Computed values

crystal, system, functional, remark, result
near-interface Si dangling bond with three Si back-bonds at HfSiO4/Si(001), "0.5 Å into the Si from interface 2, the lower (001) face of Si against HfSiO4, total charge 0, reaction: Si-Cl + H2O → Si-OH + HCl", RPBE, "one path at one site in one model; more than one step, with one saddle converged; not checked against measurements", forward activation energy 1.29 eV
clean InAs(111)B-(2×2) surface, "neutral C atom on As's site, slab model with a 1.92 nm² lateral cell", r2SCAN+rVV10, this method missed its lab check, "energy of the substituent replacing an adatom relative to layer 5 (negative if favourable) -0.48 eV; E_seg (atomic layer 5 → adatom-bearing site in layer 1, negative = favorable) 0.03 eV; surface segregation energy from the fifth atomic layer to a threefold site (negative if favourable) 0.15 eV; seg. energy (5th → 3rd atomic plane, negative if the 3rd is preferred) -0.24 eV"